DFT results

Compound & Space group & System & Functional & RI at 589 nm (incl. excitons) & observed \\
\hline
tetragonal NaAlSe$_2$ & I$\bar{4}$2d & uniaxial strain ε = +1.6% along [110] & HSE06+BSE & 2.451 & - \\
rhombohedral LuAlH$_6$ & R$\bar{3}$m & at a pressure of 6 GPa & HSE06+BSE & 2.787 & - \\
tetragonal GeF$_2$ & P4/nmm & - & HSE06+BSE & 2.296 & - \\
rhombohedral InAlO$_3$ & R3c & under biaxial strain of -1% in the (10$\bar{1}$0) plane & G0W0+BSE & 1.942 & - \\
trigonal GaBN$_2$ & P3m1 & under biaxial strain of -1% in the (0001) plane & G0W0+BSE & 2.369 & - \\
triclinic C$_4$H$_{10}$N$_4$O$_2$ & P$\bar{1}$ & at a pressure of 1 GPa & HSE06+BSE & 1.722 & - \\
tetragonal Sr$_2$SnO$_4$ & I4/mmm & at a pressure of 15 GPa & HSE06+BSE & 2.008 & - \\
cubic Xe & Fm$\bar{3}$m & at a pressure of 4 GPa & HSE06+BSE & 1.897 & Xe (solid, Fm-3m) at ambient pressure: refractive index 1.49 (40 K) \\